Calculated properties

## NaLaCr2O4 [No. 123]
r²SCAN+U results
volume per atom: 13 A^3/atom

## Cu2TiO5 [P-1]
r2SCAN results
formation energy per atom: -1.6 eV per atom

## SrSc12S19(11-22) slab [No. 194]
r2SCAN results
surface energy σ: 0.7 J/m2

## BaSr3Ag4Bi4 [P-3m1], (10-14) surface
r²SCAN+rVV10 results
WF: 3.4 eV

## Sr4Nb5O15 [No. 12]
r2SCAN results
formation energy per atom: -3.1 eV per atom

## Sr2Mo2O5 [No. 139]
r2SCAN results
formation energy per atom: -2.5 eV per atom

## AcZr5Ga3 [No. 57]
r2SCAN results
volume per atom: 23 A^3/atom

## BaPb2MgCd4O8 [I4/mmm]
r2SCAN results
magnetization M: 0.0 μB/atom

## ordered Sn0.75Ge0.25Te [No. 8]
r²SCAN+rVV10 results
magnetization M: 0.0 μB/atom

## Sc2BC2F [No. 62]
r2SCAN results
volume per atom: 12 A^3/atom

## BiNbSbSe6 [P1]
r²SCAN+rVV10 results
formation energy per atom: -0.5 eV per atom

## Sr3AlWN5 [C2/c]
r2SCAN results
calculated E_g (direct): 2.69 eV

## La2Fe2GaGe2Si [No. 1]
r2SCAN results
volume per atom: 20 A^3/atom

## TaC2O6 [No. 55]
r²SCAN+rVV10 results
volumetric mass density: 3.42 g/cm³
formation energy ΔE_cp relative to the most competing phases: 113 meV atom⁻¹
cohesive energy: 6.45 eV per atom

## CoNiB(111) slab [No. 127]
r2SCAN results
WF: 4.8 eV

## CsCl-type SrTe [No. 221]
r²SCAN+rVV10 results
formation energy per atom: -1.8 eV per atom

## Mg3Fe9O15N [No. 160]
HSE06 results
largest atomic magnetic moment: 4.03 μB
magnetic polarization J: 0.98 T
magnetic energy difference ΔE = E_other − E_FM (lowest-energy other order): -174 meV per magnetic atom

## IrCdIn [No. 15]
r²SCAN+rVV10 results
magnetization M: 0.0 μB/atom

## Rb8C2I3Br3(02-21) slab [No. 166]
r2SCAN results
surface energy σ: 0.2 J/m2

## Mg2MoSe3 [No. 2]
r²SCAN+rVV10 results
volumetric mass density: 5.19 g/cm³
formation energy ΔE_cp relative to the most competing phases: 38 meV atom⁻¹
cohesive energy: 4.09 eV per atom

## GeBPO5 [No. 59]
r²SCAN+rVV10 results
calculated E_g (direct): 3.73 eV

## Pd2HgPb(110) slab [No. 225]
r²SCAN+rVV10 results
WF: 4.5 eV

## BaZnPtTe3 [Pnma]
r2SCAN results
volumetric mass density: 7.02 g/cm³
formation energy ΔE_cp relative to the most competing phases: 133 meV atom⁻¹
cohesive energy: 3.58 eV per atom

## Ga2C2ON4 [No. 1]
r²SCAN+rVV10 results
magnetization M: 0.0 μB/atom